Computed values

LDA predicts that Pb6 S2 Se3 [#12] (remark: doubtful: it includes the strain energy of another functional's geometry) has an alloy formation enthalpy from the C2/m parent compounds Pb<sub>6</sub>S<sub>5</sub> and Pb<sub>6</sub>Se<sub>5</sub> of 6.865 meV/atom.